Computed values

SrGe2O5 (C2/c), Rb substituting for Sr, 1 in 4 by TASK => calculated maximum gap around the Fermi energy 3.344 eV, calculated HOMO-LUMO gap 0.442 eV
AlVO4 (F-43m), Cd substituting for Al, 1 in 8 by HSE06 => calculated maximum gap around the Fermi energy 4.567 eV, total magnetization of the cell 1 μ_B, maximum site-projected spin moment 0.115 μ_B
Sr2SiO4 (strontium orthosilicate) (No. 70), gallium on the silicon site (GaSi), 1 in 6 by vdW-DF-cx => calculated maximum gap around the Fermi energy 3.986 eV, calculated HOMO-LUMO gap 0.000 eV
Mg2SnSiN4 (P2221), neutral N vacancy (next to 1 Si), 32-atom cell by r2SCAN+D3(BJ) => calculated maximum gap around the Fermi energy 1.720 eV, calculated HOMO-LUMO gap 0.327 eV